First-principles data

We ran DFT-LDA on HfSi3O8 [#12] and found that its calculated VBM–CBM gap is 3.30 eV.
When ScTaC2 [Pmmn] is calculated with revTPSS, the calculated VBM–CBM gap is 0.00 eV.
When Co5Pt2PdNi2 [#123] is calculated with MS-B86bl, the calculated VBM–CBM gap is 0.00 eV.
We ran r²SCAN on Ti6CoPt [#139] and found that its calculated VBM–CBM gap is 0.00 eV.
When Cd3ZnS3Se [Amm2] is calculated with HSE, the calculated VBM–CBM gap is 1.88 eV.
We ran r²SCAN on YLuAu2In4 [#38] (at the lattice parameters of YLuNi2In4) and found that its calculated VBM–CBM gap is 0.00 eV.
We ran r2SCAN+D3(BJ) on W5Se2 [#139] and found that its calculated VBM–CBM gap is 0.00 eV.
We ran HSE on TiSnS2Se2 [#12] ((100) in-plane biaxial strain of -0.8%) and found that its calculated VBM–CBM gap is 0.00 eV.
We ran GGA-PBEsol on Ti4CoAl3 [#8] and found that its calculated VBM–CBM gap is 0.00 eV.
When tin disulfide [#227] is calculated with HSE, the calculated VBM–CBM gap is 2.17 eV. In experiments on SnS2 (P-3m1), the band gap is 2.2 eV (n-type).
When BeMn2Se2Te [#156] is calculated with SCAN0 (remark: not the ground state), the calculated VBM–CBM gap is 2.99 eV.
When La2Pd6In [P-3m1] is calculated with HSE, the calculated VBM–CBM gap is 0.00 eV.
We ran HSE on Ba2ZnUO6 [#225] and found that its calculated VBM–CBM gap is 3.73 eV.
When Al2GeSe [#122] ((001) in-plane biaxial strain of -2.4%) is calculated with HSE, the calculated VBM–CBM gap is 1.63 eV.
We ran M06-SX on γ-CsPbI3 [Pnma] (+1.5% biaxial strain in the (001) plane, other dimensions held) and found that its calculated VBM–CBM gap is 3.44 eV.
We ran HSE12s on Na2OsCl6 [#148] ((0001) in-plane biaxial strain of -0.5%) (remark: doubtful) and found that its calculated VBM–CBM gap is 1.83 eV.
When AgCu2AsSe4 [P-42m] is calculated with MS-B86bl (remark: doubtful: it relaxed to a cell whose proportions differ from the given one's by over 8%), the calculated VBM–CBM gap is 0.00 eV.
When Pb2Zn3S2Se3 [#44] is calculated with AM05, the calculated VBM–CBM gap is 0.19 eV.
We ran r2SCAN+rVV10 on gallium trichloride [#2] and found that its calculated VBM–CBM gap is 4.69 eV.
We ran HISS on Ti2Re2S7Te [Pm] (on the lattice of W2Re2S7Te) and found that its calculated VBM–CBM gap is 0.00 eV.
When Ti2Ag [#139] (+1.5% [100] uniaxial strain, lateral dimensions fixed) is calculated with HSE, the calculated VBM–CBM gap is 0.00 eV.
When Cr3NbHf2N6 [#156] (P = 7.5 GPa) is calculated with HSE, the calculated VBM–CBM gap is 0.00 eV.
We ran GGA-PBEsol on Ti5CoZn4 [#123] and found that its calculated VBM–CBM gap is 0.00 eV.
We ran r2SCAN+rVV10 on TiPtSe2Te2 [#8] (at the lattice parameters of ZrPtSe2Te2) and found that its calculated VBM–CBM gap is 0.00 eV.